DFT results

r2SCAN predicts that cubic CuAl2O4 (#227) (pressure: 6 GPa) has a magnetization M of 0.14 μ_B/atom.